Task: estimate the DFT-r2SCAN result for the point defect Nb_Hf (site 1 of 2) in hexagonal Hf4C2SbAs in P-6m2 (1 in 16).
Answer: unit cell dimension a 3.411 Å, average of the 3 shortest interatomic distances from the doping site 2.296 Å and ΔV_atom/V_atom -0.529 %

Q: What does DFT-r2SCAN give for the point defect Sc_Ti in tetragonal TiZn2O4 in P4322 (1 in 4)?
A: The unit cell dimension a is 5.998 Å, the c is 8.478 Å, the average of the 6 shortest interatomic distances from the doping site is 2.090 Å and the ΔV_atom/V_atom is 1.116 %.

Q: What does DFT-r2SCAN give for an atomically thin sheet of BiScSb2Se6?
A: The unit cell dimension a is 4.006 Å, the lattice parameter b is 7.121 Å and the thickness d from the bottommost to the topmost atom is 6.805 Å.

Q: What does r2SCAN+D3(BJ) give for triclinic Mo3NbSe7Te in P1?
A: The unit cell dimension a is 3.374 Å, the lattice parameter b is 5.843 Å and the c is 13.46 Å.